First-principles data

Compound & Space group & System & Method & Volume [Å³/atom] \\
\hline
cobalt nickel gallium germanide CoNi$_{3}$Ga$_{4}$Ge$_{4}$ & I-42m & uniaxial strain ε = -1.2% along [110] & PET-OMat-S (machine-learned potential) & 14.8 \\
hafnium cobalt copper silicide HfCoCuSi$_{2}$ & I-4m2 & - & MACE-MPA-0 (machine-learned potential) & 13.7 \\
tantalum indium carbide Ta$_{2}$InC & P6$_{3}$/mmc & - & DFT (PBEsol) & 15.3 \\
lanthanum yttrium oxide LaYO$_{2}$ & R-3m & - & HSE06 hybrid DFT & 20.8 \\